Calculated properties

1. Sc3As2Se in Immm: r²SCAN root mean square Fermi velocity 6.40 10⁵ m/s, plasma energy along the a direction 3.69 eV, b-axis plasma frequency 4.28 eV, plasma frequency ω$_{p}$ along c 3.97 eV